DFT results

| Formula | Space group | System | Theory | Remark | Result | lab value |
|---|---|---|---|---|---|---|
| In2SnSe3 | P21/m | - | HSE06 | - | calculated band gap 0.00 eV | - |
| K2In2S3Te | C2 | +2% biaxial strain in the (010) plane | WC | - | calculated smallest direct gap 1.762 eV | - |
| Mg₄TaNbO₉ | #158 | - | HSE06+BSE | - | binding energy of the lowest direct exciton 1.363 eV; energy of the lowest bright exciton 4.318 eV; refractive index at 589 nm with excitons 1.990 | - |
| CaAu₄P₂ | #166 | - | PBEsol+D3(BJ) | doubtful: it includes the strain energy of another functional's geometry | formation energy -0.25 eV/atom | - |
| Mg2GaO4 | I4/mmm | - | MACE-MPA-0 (machine-learned potential) | - | formation energy -1.87 eV/atom | - |
| Cr₃Te₂Se₂ | #12 | - | PBEsol | - | longitudinal speed of sound in a polycrystal 3.726 km/s; transverse speed of sound in a polycrystal 2.101 km/s; elastic Debye temperature 250.6 K | - |
| Ca2Ta2O7 | Fd-3m | -1.6% uniaxial strain along [111] | PBEsol | - | hole mass (harmonic mean over directions) 1.590 m_e; energy relative to the unstrained cell 2.999 meV/atom; uniaxial stress, positive in tension -4.392 GPa | - |
| Mo2RuNiSi2 | R3m | - | SOGGA11 | - | density of states within about 0.4 eV of the Fermi level 0.943 states/eV per atom; largest spin moment on one atom 0.000 μB | - |
| KNa₂Au₃AsP | #1 | - | r2SCAN0 | - | calculated band gap 1.28 eV | - |
| CaAgBi | #186 | pressurized to 4 GPa | r²SCAN | - | change in volume -6.779 % | - |
| Ga3In2P2Sb3 | I-4m2 | - | SevenNet-l3i5 (machine-learned potential) | - | volume 28.3 Å³/atom | - |
| InGaB4As6 | Cm | -3% uniaxial strain along [001], other dimensions held | PBE0 | - | calculated smallest direct gap 1.671 eV | - |
| Ag4Bi | C2/m | on the lattice of Ag4Sn | r²SCAN | - | mean distance to the nearest neighbour 2.849 Å; mean distance from the Bi site to its 12 nearest neighbours 2.989 Å | - |
| MnFe3Te4 | P-42m | - | r²SCAN | - | net magnetic moment 0.12 μB/atom | - |
| GeSiCSn | #24 | uniaxial strain ε = +2% along [010] | evGW@r2SCAN | - | calculated band gap 0.93 eV | - |
| ordered SnS₀.₇₅Te₀.₂₅ | #12 | - | BLYP | doubtful: it includes the strain energy of another functional's geometry | formation energy -0.34 eV/atom | - |
| HfCu₂ | #139 | - | PET-OMAD-S (machine-learned potential) | - | volume 14.6 Å³/atom | - |
| MnNiAl₂ | #123 | - | HSE06 | doubtful: the result may have an error that comes from the set-up or the analysis | lowest optical phonon at the zone centre (negative if imaginary) -239.3 cm⁻¹ | - |
| zinc aluminate spinel | #227 | - | LAK | - | mean electron effective mass 0.38 m_e | - |
| BeHg₅Te₆ | #156 | - | PBEsol | without LO-TO splitting | highest zone-center phonon frequency 448 cm-1 | - |
| H₃Se₂ | #1 | pressurized to 4 GPa | rev-vdW-DF2 | - | volume 13.3 Å³/atom | - |
| SeO₂ (selenium dioxide) | #135 | under +2.25% shear between [110] and [001] | rev-vdW-DF2 | - | onset of strong absorption (10 per μm) 3.762 eV; reflectance at 589 nm 16.23 %; refractive index at 589 nm 2.349; extinction coefficient at 589 nm 0.000; refractive index at 193 nm 1.511; extinction coefficient at 193 nm 1.383 | unstrained SeO2 (P42/mbc): refractive index = 1.76 (at 589 nm) |
| C₄Cl₃CoO₄Si | #146 | - | r2SCAN+D3(BJ) | - | calculated band gap 4.13 eV | - |
| ordered YSc₀.₅In₀.₅N₂ | #5 | - | HSE06 | - | formation energy -1.38 eV/atom | - |
| Ag7Sn2 | P-3m1 | on the lattice of Ag7Al2 | MS0 | - | density of states within about 0.2 eV of the Fermi level 0.219 states/eV per atom | - |
| Pu3Sn | P4mm | +1% biaxial strain in the (100) plane | PBEsol | - | volume 23.7 Å³/atom | - |
| Ru₂AgCu₅ | #156 | uniaxial strain ε = +1.5% along [0001] | LAK | - | calculated band gap 0.00 eV | - |
| C₁₈H₁₀Cl₂O₂S₂ | #2 | -3.6% strain along [100], no Poisson relaxation | HSE06+D3(BJ) | doubtful | hole mass (harmonic mean over directions) 6.330 m_e | - |
| CdGeP₂ (cadmium germanium phosphide) | #8 | - | r²SCAN | - | density of states within about 0.4 eV of the Fermi level 0.221 states/eV per atom | - |
| Hf₂Mn | #139 | - | vdW-DF-cx | - | elastic Debye temperature 225.8 K | - |
| BeSiAs₂ | #38 | - | PET-OMat-S (machine-learned potential) | - | formation energy -0.15 eV/atom | - |
| VMo₂TaSe₈ | #156 | uniaxial strain ε = -1.5% along [11-20] | HSE06 | - | net magnetic moment 0.13 μB/atom | - |